First-principles data

LAK on r2SCAN geometries predicts that an O atom (bonded to 3 Ga at 1.84 to 1.89 Å) in amorphous InGaZnO4 (cooled at 270 K/ps) (defect-free, quenched sample 5) (remark: such values missed their lab check; a learned potential made the glass) has a ¹⁷O C_Q of 4.47 MHz.
DFT-r2SCAN predicts that an O atom (bonded to 3 In and 1 Zn at 2.09 to 2.34 Å) in amorphous In-Zn oxide (In:Zn = 1:1) (defect-free, quenched sample 4) (remark: such values missed their lab check; a learned potential made the glass) has a ¹⁷O C_Q of 3.46 MHz and an electric field gradient asymmetry parameter of 0.29.
HSE06 on r2SCAN geometries gives an O atom (bonded to 1 In, 1 Ga and 2 Zn; to 1 In and 2 Zn without the defect; 2.63 Å from the defect) at interstitial H (charge -1; as H on metal; nearest metals In at 1.9 Å, In at 2.0 Å, Zn at 3.1 Å, Zn at 3.3 Å and Zn at 3.5 Å) in amorphous mixed oxide of indium, gallium and zinc in the atomic proportions 2:1:2 (remark: such values missed their lab check; a learned potential made the glass; usually not the lowest form at this charge; includes a lasting rearrangement of the glass; the sign means little, as η is near 1) a ¹⁷O C_Q of 1.29 MHz.
LAK on r2SCAN geometries gives an O atom (bonded to 3 Ga; 1.45 Å from the defect) at an O vacancy (charge +2; the missing O was bonded to 1 In and 2 Ga; nearest metals Ga at 1.7 Å, Ga at 1.8 Å, In at 2.1 Å, Ga at 3.0 Å and Ga at 3.2 Å) in amorphous indium gallium oxide with an atomic In:Ga ratio of 1:1 (remark: such values missed their lab check; a learned potential made the glass) a ¹⁷O C_Q of 4.14 MHz.
HSE06 on r2SCAN geometries gives an O atom (bonded to 3 In; 3.45 Å from the defect) at interstitial H (charge -1; as H on metal; nearest metals In at 1.8 Å, In at 1.9 Å, Ga at 3.1 Å, Ga at 3.3 Å and In at 3.3 Å) in amorphous mixed oxide of indium, gallium and zinc in the atomic proportions 10:1:1 (remark: such values missed their lab check; a learned potential made the glass; usually not the lowest form at this charge; includes a lasting rearrangement of the glass) a ¹⁷O C_Q of 2.79 MHz.
DFT-r2SCAN predicts that an O atom (bonded to 1 In and 3 Zn at 1.94 to 2.31 Å) in amorphous indium zinc oxide with an atomic In:Zn ratio of 1:2 (defect-free, quenched sample 1) (remark: such values missed their lab check; a learned potential made the glass; the sign means little, as η is near 1) has a ¹⁷O C_Q of 1.92 MHz and an electric field gradient asymmetry parameter of 0.90.
LAK on r2SCAN geometries gives an O atom (bonded to 1 In and 3 Zn; 3.99 Å from the defect) at an O vacancy holding one H (charge -1; as H on metal; the missing O was bonded to 4 Zn; nearest metals Zn at 1.8 Å, Zn at 1.9 Å, Zn at 2.2 Å, Zn at 2.8 Å and Zn at 3.4 Å) in amorphous indium zinc oxide with an atomic In:Zn ratio of 1:5 (remark: such values missed their lab check; a learned potential made the glass; it may ionize in a larger cell; metals trap two of the electrons, and in HSE06 such forms are almost never as stable as charge +1; the sign means little, as η is near 1) a ¹⁷O C_Q of 2.24 MHz.
DFT-r2SCAN gives an O atom (bonded to 3 In; to 3 In and 1 Ga without the defect; 2.98 Å from the defect) at an O vacancy holding two H (charge +2; as one H on metal and a hydroxyl; the missing O was bonded to 1 In and 2 Ga; nearest metals Ga at 1.8 Å, In at 2.1 Å, Ga at 2.2 Å, In at 3.3 Å and Ga at 3.6 Å) in amorphous In-Ga oxide (In:Ga = 1:2) (remark: such values missed their lab check; a learned potential made the glass; the structure isn't a minimum in HSE06) a ¹⁷O C_Q of -2.39 MHz and an electric field gradient asymmetry parameter of 0.47.
LAK on r2SCAN geometries predicts that an O atom (bonded to 3 Ga; 2.82 Å from the defect) (the lower in coupling of 2 such) at an O vacancy (charge 0; the missing O was bonded to 3 Ga; nearest metals Ga at 1.4 Å, Ga at 1.6 Å, Ga at 2.1 Å, Ga at 3.0 Å and Ga at 3.4 Å) in amorphous Ga₂O₃ (remark: such values missed their lab check; a learned potential made the glass) has a ¹⁷O C_Q of 5.39 MHz.
HSE06 on r2SCAN geometries gives an O atom (bonded to 1 In and 2 Ga; 3.45 Å from the defect) at an O vacancy (charge 0; the missing O was bonded to 1 In, 1 Ga and 1 Zn; nearest metals Ga at 1.4 Å, Zn at 1.6 Å, In at 2.4 Å, Ga at 3.1 Å and In at 3.4 Å) in amorphous In-Ga-Zn oxide (In:Ga:Zn = 1:3:2) (remark: such values missed their lab check; a learned potential made the glass) a ¹⁷O C_Q of -5.20 MHz.
LAK on r2SCAN geometries gives an O atom (bonded to 3 In and 1 Ga; to 2 In and 1 Ga without the defect; 3.04 Å from the defect) at an O vacancy holding one H (charge -1; as H on metal; the missing O was bonded to 3 In and 1 Zn; nearest metals Ga at 1.6 Å, In at 1.7 Å, In at 2.4 Å, Zn at 3.0 Å and In at 3.6 Å) in amorphous mixed oxide of indium, gallium and zinc in the atomic proportions 2:1:1 (remark: such values missed their lab check; a learned potential made the glass; metals trap two of the electrons, and in HSE06 such forms are almost never as stable as charge +1) a ¹⁷O C_Q of 3.79 MHz.
r2SCAN with semicore states gives an O atom (bonded to 1 In and 4 Zn at 2.00 to 2.47 Å) in amorphous indium zinc oxide with an atomic In:Zn ratio of 1:3 (defect-free, quenched sample 3) (remark: such values missed their lab check; a learned potential made the glass) a ¹⁷O C_Q of 1.82 MHz.
DFT-r2SCAN gives an O atom (bonded to 3 In and 1 Zn at 1.99 to 2.24 Å) in amorphous mixed oxide of indium, gallium and zinc in the atomic proportions 3:1:2 (defect-free, quenched sample 3) (remark: such values missed their lab check; a learned potential made the glass) a ¹⁷O C_Q of 2.52 MHz and an electric field gradient asymmetry parameter of 0.83.
LAK on r2SCAN geometries gives an O atom (bonded to 1 Ga and 2 Zn at 1.82 to 1.97 Å) in amorphous In-Ga-Zn oxide (In:Ga:Zn = 2:2:1) (defect-free, quenched sample 6) (remark: such values missed their lab check; a learned potential made the glass) a ¹⁷O C_Q of 3.95 MHz.
LAK on r2SCAN geometries predicts that an O atom (bonded to 1 In and 2 Ga; 2.76 Å from the defect) at an O vacancy holding two H (charge +2; as one H on metal and a hydroxyl; the missing O was bonded to 1 In and 3 Ga; nearest metals Ga at 1.9 Å, Ga at 2.2 Å, Ga at 2.3 Å, In at 2.5 Å and Ga at 3.6 Å) in amorphous indium gallium oxide with an atomic In:Ga ratio of 1:5 (remark: such values missed their lab check; a learned potential made the glass) has a ¹⁷O C_Q of 5.76 MHz.
LAK on r2SCAN geometries gives an O atom (bonded to 3 In; 1.91 Å from the defect) at an O vacancy holding two H (charge +2; as one H on metal and a hydroxyl; the missing O was bonded to 3 In; nearest metals In at 1.8 Å, In at 2.2 Å, In at 2.3 Å, In at 3.7 Å and In at 3.7 Å) in amorphous In-Ga oxide (In:Ga = 3:1) (remark: such values missed their lab check; a learned potential made the glass) a ¹⁷O C_Q of 4.55 MHz.
DFT-r2SCAN predicts that an O atom (bonded to 2 In, 1 Ga and 1 Zn; 3.75 Å from the defect) at interstitial H (charge +1; as a hydroxyl; nearest metals Zn at 2.5 Å, In at 2.6 Å, Ga at 2.6 Å, In at 3.3 Å and Ga at 3.4 Å) in amorphous mixed oxide of indium, gallium and zinc in the atomic proportions 4:2:3 (remark: such values missed their lab check; a learned potential made the glass; includes a lasting rearrangement of the glass) has a ¹⁷O C_Q of -2.09 MHz and an electric field gradient asymmetry parameter of 0.22.
r2SCAN with semicore states gives an O atom (bonded to 1 In and 2 Ga at 1.83 to 2.14 Å) (the 2nd highest in coupling of 3 such) in amorphous In-Ga-Zn oxide (In:Ga:Zn = 1:4:1) (defect-free, quenched sample 2) (remark: such values missed their lab check; a learned potential made the glass) a ¹⁷O C_Q of 6.26 MHz.
LAK on r2SCAN geometries predicts that an O atom (bonded to 3 In; 3.21 Å from the defect) at an O vacancy (charge +2; the missing O was bonded to 4 In; nearest metals In at 2.3 Å, In at 2.5 Å, In at 2.5 Å, In at 2.6 Å and In at 3.1 Å) in amorphous In₂O₃ (remark: such values missed their lab check; a learned potential made the glass) has a ¹⁷O C_Q of 4.15 MHz.